Simulation summary

gaseous ZnMePh, name: methyl(phenyl)zinc by ωB97M-V//ωB97X-D3(BJ) (remark: the ion is at best metastable) -> Zn 4s contribution to the orbital occupied by the extra electron at the optimized anion geometry 36 %, C 2p contribution to the orbital occupied by the extra electron at the optimized anion geometry 12 %, C 2s contribution to the orbital occupied by the extra electron at the optimized anion geometry 8 %, fraction of the relaxed anion's excess-electron orbital outside the occupied free-atom shells 42 %, excess-electron orbital RMS radius (optimised anion) 2.7 Å
gaseous ZnEt(OH), name: ethyl(hydroxo)zinc by ωB97M-V//ωB97X-D3(BJ) (remark: the ion is at best metastable) -> Zn 4s contribution to the orbital occupied by the extra electron at the optimized anion geometry 35 %, C 2p contribution to the orbital occupied by the extra electron at the optimized anion geometry 9 %, O 2p contribution to the orbital occupied by the extra electron at the optimized anion geometry 5 %, C 2s contribution to the orbital occupied by the extra electron at the optimized anion geometry 4 %, fraction of the relaxed anion's excess-electron orbital outside the occupied free-atom shells 43 %, excess-electron orbital RMS radius (optimised anion) 2.8 Å
gaseous Zn(NH2), name: amidozinc by ωB97M-V//ωB97X-D3(BJ) -> Zn 4s contribution to the orbital occupied by the extra electron at the optimized anion geometry 61 %, N 2p contribution to the orbital occupied by the extra electron at the optimized anion geometry 20 %, N 2s contribution to the orbital occupied by the extra electron at the optimized anion geometry 4 %, fraction of the relaxed anion's excess-electron orbital outside the occupied free-atom shells 14 %, excess-electron orbital RMS radius (optimised anion) 2.2 Å
gaseous ZnMe(CH2SiMe3), name: methyl(trimethylsilylmethyl)zinc by ωB97M-V//ωB97X-D3(BJ) (remark: more diffuse functions might bind the anion more; the ion is at best metastable) -> Zn 4s contribution to the orbital occupied by the extra electron at the optimized anion geometry 29 %, C 2p contribution to the orbital occupied by the extra electron at the optimized anion geometry 9 %, C 2s contribution to the orbital occupied by the extra electron at the optimized anion geometry 6 %, fraction of the relaxed anion's excess-electron orbital outside the occupied free-atom shells 51 %, excess-electron orbital RMS radius (optimised anion) 3.2 Å
gaseous Zn(NHMe), name: (methylamido)zinc by ωB97M-V//ωB97X-D3(BJ) -> Zn 4s contribution to the orbital occupied by the extra electron at the optimized anion geometry 67 %, N 2p contribution to the orbital occupied by the extra electron at the optimized anion geometry 11 %, N 2s contribution to the orbital occupied by the extra electron at the optimized anion geometry 7 %, fraction of the relaxed anion's excess-electron orbital outside the occupied free-atom shells 12 %, excess-electron orbital RMS radius (optimised anion) 2.1 Å
gaseous ZnEt(OtBu), name: (tert-butoxo)(ethyl)zinc by ωB97M-V//ωB97X-D3(BJ) (remark: the ion is at best metastable) -> Zn 4s contribution to the orbital occupied by the extra electron at the optimized anion geometry 41 %, C 2p contribution to the orbital occupied by the extra electron at the optimized anion geometry 12 %, O 2p contribution to the orbital occupied by the extra electron at the optimized anion geometry 6 %, C 2s contribution to the orbital occupied by the extra electron at the optimized anion geometry 6 %, fraction of the relaxed anion's excess-electron orbital outside the occupied free-atom shells 32 %, excess-electron orbital RMS radius (optimised anion) 2.4 Å